Simulation summary

A neutral vacancy on the phosphorus sublattice (VP) (site 1 of 3) in In<sub>4</sub>P<sub>3</sub>Sb [P1, No. 1] (32 atoms per supercell, pure elements as reference) was studied in PBEsol, where its formation energy E<sub>f</sub> equals 2.38 eV.
Within r2SCAN, a (100)-oriented Ag<sub>3</sub>Cu surface [P4/nmm, No. 129] (thickness t = 4.3 Å) (remark: doubtful) is found to have a workfunction of 4.17 eV.
The (11-20) surface of NiAuSnBi [P3m1] (6.3 Å film) was studied in PBEsol, where its calculated band gap equals 0.00 eV.
Within PBEsol, Y<sub>7</sub>Ni<sub>2</sub>TeSe [Imm2, No. 44] is found to have a calculated band gap of 0.00 eV.
A neutral vacancy on the oxygen sublattice (VO) in NpCuPO [P4/nmm, No. 129] (32 atoms per supercell, pure elements as reference) was studied in r2SCAN (remark: doubtful: it includes the strain energy of another functional's geometry), where its formation energy E<sub>f</sub> equals 3.97 eV.
Within PBEsol+D3(BJ), Bi2 Mg1 Sn1(110) surface [I-42d, tetragonal] (thickness t = 7.1 Å) is found to have an E<sub>vac</sub> − E<sub>VBM</sub> of 4.37 eV.
Within EAM (force field), a (11-20)-oriented Ag<sub>2</sub>Cu<sub>7</sub> surface [R-3, No. 148] (thickness t = 9.1 Å) is found to have a surface energy per unit area of 1.19 J/m^2.
N substituting for S (site 3 of 5) in ZrSn3S5Se3 [P3m1] (1 in 15) was studied in HLE17, where its calculated maximum gap around the Fermi energy equals 0.930 eV and its calculated E<sub>LUMO</sub> − E<sub>HOMO</sub> equals 0.000 eV.
Within PET-MAD-S 1.6 (machine-learned potential), copper incorporated on the gold sublattice (CuAu) (site 1 of 2) in AuAg<sub>2</sub> [P-62m, No. 189] (1 of 9 replaced) is found to have a substitutional energy of 0.37 eV.
Within r2SCAN, Hg<sub>2</sub>STe [Fdd2, No. 43] is found to have a unit cell dimension a of 8.858 Å, a cell parameter along the b axis of 8.859 Å, a cell parameter along the c axis of 12.46 Å, a calculated density of 7.620 g/cc, an avg. NN distance r<sub>NN</sub> of 2.652 Å and an average nearest-neighbor distance around S (CN = 4) of 2.593 Å.
Within MEAM (force field), Pt3Cu4 [I4/mmm] is found to have a softest optical mode frequency at q = 0 (negative if unstable) of 53.24 cm⁻¹.
Within r2SCAN-L, neutral antisite tungsten on the rhodium sublattice (WRh) in W<sub>3</sub>RhB<sub>3</sub> [Cmcm, No. 63] (42-site supercell) is found to have a density of states N(E) averaged over approximately E<sub>F</sub> ± 0.4 eV of 0.393 states/eV per atom.
Within BEEF-vdW, thallium incorporated on the gallium sublattice (TlGa) in La<sub>2</sub>Au<sub>4</sub>GaGe<sub>3</sub> [P-4m2, No. 115] (1 of 4 replaced) is found to have a density of states N(E) averaged over approximately E<sub>F</sub> ± 0.4 eV of 0.402 states/eV per atom.
Within LDA, In5As2Sb3 [Cm] is found to have a calculated E<sub>LUMO</sub> − E<sub>HOMO</sub> of 0.000 eV.
CoNiGeSi [Pmm2, No. 25] was studied in PET-OMat-S (machine-learned potential) (remark: doubtful: it relaxed to a cell whose proportions differ from the given one's by over 8%), where its softest optical mode frequency at q = 0 (negative if unstable) equals 143.1 cm⁻¹.
Within r2SCAN+rVV10+SOC, a neutral Au vacancy (site 1 of 3) in NiAu5Cu6 [Cmmm] (36-atom cell) is found to have a density of states N(E) averaged over approximately E<sub>F</sub> ± 0.4 eV of 0.351 states/eV per atom.